Simulation summary

## Au2Pd3Pt [P4/mmm], neutral Pd_{Au} center, 24-site supercell, all Δμ = 0 relative to the elemental phases
PET-MAD-S 1.6 (machine-learned potential) results
formation energy: 0.17 eV

## V3CaSb4 [Fmmm], W_{V} center (site 1 of 2), 1-in-12 replacement
r2SCAN results
remark: doubtful: the cell, or its vacuum, may be too small for this result
mean distance from the doped site to its 10 nearest neighbours: 2.810 Å

## In5ZnRh2 (001) [P4_2/m], 7.1 Å thick film
r2SCAN results
surface energy: 1.23 J/m²

## V2W7 [P-3m1], (10-10) surface, 7.6 Å film
PBEsol results
work function: 4.33 eV